alpha-Al2O3, (Zn_Al–C_O) defect complex, charge +2, spin 1/2, about C1 symmetry, nucleus: O with 1 C at 1.42 Å and 3 Al at 1.90 to 2.16 Å, 1.42 Å from the atom with the most spin / r²SCAN on HSE06 geometries (remark: in a test radical the isotropic part was over 25% off the all-electron value) / isotropic ¹⁷O hyperfine constant A_iso -17.5 MHz / A_dip(¹⁷O) (A∥ = A_iso + 2A_dip) -13.2 MHz
m-HfO2, point defect Pd_Hf, charge -1, spin 1/2, about C1 symmetry, nucleus: O with 3 Hf at 2.14 to 2.29 Å and 1 Pd at 2.19 Å, 2.19 Å from the atom with the most spin / HSE / isotropic ¹⁷O hyperfine constant A_iso -11.6 MHz / A_dip(¹⁷O) (A∥ = A_iso + 2A_dip) -2.48 MHz / ¹⁷O NQCC -3.26 MHz / asymmetry of the EFG tensor 0.14 / spin density integrated over the atom's Voronoi cell 0.011 electrons / net s-electron spin within the atom's projector augmented-wave sphere 0.001 electrons
baddeleyite (ZrO2), (Y_Zr–Ta_Zr) defect complex, charge +1, spin 1/2, about C1 symmetry, nucleus: O with 1 Ta at 1.91 Å, 1 Zr at 2.22 Å and 1 Y at 2.23 Å, 2.86 Å from the atom with the most spin / PBEsol on HSE06 geometries / isotropic ¹⁷O hyperfine constant A_iso -3.76 MHz / A_dip(¹⁷O) (A∥ = A_iso + 2A_dip) -7.37 MHz / ¹⁷O NQCC 0.67 MHz / spin density integrated over the atom's Voronoi cell 0.047 electrons